First-principles data

We ran r²SCAN on Cu2MnSnSe3S (space group Cm) and found that its atomic volume is 22.8 Å³/atom. When BaIn4Ga3 (space group P4/mmm) is calculated with r²SCAN, the free-carrier plasma frequency is 4.94 eV, the rms Fermi velocity ⟨v_F²⟩^(1/2) is 9.58 ×10⁵ m/s, the product of resistivity and mean free path is 21.3 ×10⁻¹⁶ Ω m², the minimum plasma frequency is 2.83 eV, the ħω_p (max) is 5.71 eV and the ρλ product along the best axis is 16.7 ×10⁻¹⁶ Ω m². When ScZr2ZnO (space group P4/mmm, no. 123) is calculated with r²SCAN, the CIE L* is 77, the a* is -2, the CIE 1976 b* coordinate is -2 and the colour coordinate C* (CIELAB) is 2. When Cs3ScU2Te6 (space group C2/m, no. 12) is calculated with r²SCAN+rVV10 shifted to the HSE06 gap, the calculated absorption edge offset above E_g is 0.04 eV, the absorption threshold for vertical transitions at α = 10 μm⁻¹ is 1.29 eV, the α_dir(589 nm) is 2.5 per μm and the ideal PCE at 0.5 μm absorber thickness (direct transitions only) is 31.3 %. We ran r²SCAN+U on InCr2VO6 (space group R3, no. 146) and found that its conduction-band effective mass parallel to the ab plane is 36 m_0. We ran r²SCAN+rVV10 on Y2MnFeCl2 (space group P3m1, no. 156) and found that its EFG V_zz (Mn) is 0.81 ×10²¹ V/m², its η_Q(Mn) is 0.00, its Mn NQCC (absolute value) is 6.44 MHz, its highest-frequency Mn NQR line is 1.93 MHz, its EFG V_zz (Fe) is -0.46 ×10²¹ V/m² and its η_Q(Fe) is 0.00. We ran r²SCAN on Pr3Pt4 (space group R-3) and found that its Pr-5d N(E_F) per eV per Pr atom is 0.59 and its Pt-5d N(E_F) per eV per Pt atom is 0.12. When titanium diantimonide (space group C2/m, no. 12) is calculated with r²SCAN, the avg. Bader vol. (Ti) is 11.7 Å3 and the avg. Bader vol. (Sb) is 28.4 Å3.